[LDA] Ba2RuHgO6 (Fm-3m): density of states within about 0.2 eV of the Fermi energy = 0.561 states/eV per atom, degree of spin polarisation around E_F = 91.17 %, largest atomic spin magnetic moment = 1.215 μ_B
[WC] Cu3SbS4 (P-43m, no. 215), (110)-plane biaxial strain: -3%, cell clamped out of plane: density of states within about 0.2 eV of the Fermi energy = 0.262 states/eV per atom
[PBEsol] Zr2TiWN4 (C2/m, no. 12), ε_biax = -1.5% in the (100) plane: density of states within about 0.2 eV of the Fermi energy = 0.350 states/eV per atom, elastic strain energy = 6.789 meV atom⁻¹, average of the two in-plane principal stresses (tension taken as positive) = -6.739 GPa
[WC] B2 NiTi (Pm-3m, no. 221): density of states within about 0.2 eV of the Fermi energy = 1.353 states/eV per atom, avg. Fermi velocity v_F = 3.475 10⁵ m/s